DFT results

When Ca₅MnO₆ (space group C2/m) is calculated with r2SCAN+SOC, the μ_orb of Mn (spins ∥ b) is 0.003 μB and the orbital moment μL of Mn for spins parallel to [1 0 0.01] is 0.003 μB.

When ZrFeP (space group P4/nmm) is calculated with r2SCAN+SOC, the m_orb(Fe) for M ∥ c is 0.055 μB, the orbital moment per Zr atom (M ∥ a) is -0.006 μB and the orbital moment per Fe atom (M ∥ a) is 0.059 μB.